Simulation summary

crystal	method	remark	result
gas-phase reaction SiMe2(NMe2)2 → SiMe(NMe2)2 + Me	CCSD(T)//PBE0-D3(BJ)	-	bond dissociation energy at 298 K (as an enthalpy) 381.8 kJ mol⁻¹
the gas-phase reaction V(NtBu)(OMe)3 → V(NtBu)(OMe)2 + OMe	PBE0-D3(BJ)	not checked against measurements	bond dissociation energy at 298 K (as an enthalpy) 328.7 kJ mol⁻¹; molar reaction entropy Δ_rS_m at 298 K and 1 bar 173 J/(mol K)